* K2 Pt1 (space group Fm$\bar{3}$m, #225): SCAN theoretical band gap 1.40 eV
* Ga1 In1 Na2 Se4(100) (space group I$\bar{4}$, #82), 16.8 Å film: PBEsol+D3(BJ) conduction band minimum below the vacuum level 4.11 eV
* La2TaN3O (space group Immm), neutral N vacancy (next to 2 Ta), 35-atom cell: DD-r2SCANH theoretical widest DOS gap near the Fermi level E$_F$ 1.359 eV, theoretical highest occupied to lowest unoccupied eigenvalue gap 0.000 eV
* As2 La1 Li3(10$\bar{1}$0) (space group P$\bar{3}$m1, #164), 14.9 Å film: HSE12s conduction band minimum below the vacuum level 3.46 eV
* Mo1 S6 V2 (space group C2/m, #12), 2D sheet, 1 layer: vdW-DF2 theoretical band gap 0.00 eV
* Cu5 Sb1, (010)-cut slab, about 8 Å thick: HSE06 (remark: doubtful) average DOS within approximately ±0.2 eV of the Fermi level 0.156 states/eV per atom
* Ti3Mn8Al (space group P3m1), Zr substituting for Ti (next to 3 Al, 12 Mn and 1 Ti), 1 in 9: EV93 average DOS within approximately ±0.4 eV of the Fermi level 1.139 states/eV per atom
* Sr2IrGaO6 (space group C2/m): HSE06 average DOS within approximately ±0.4 eV of the Fermi level 0.033 states/eV per atom, spin polarization near E$_F$ -97.40 %, largest single-site spin moment (m$_{max}$) 1.040 μB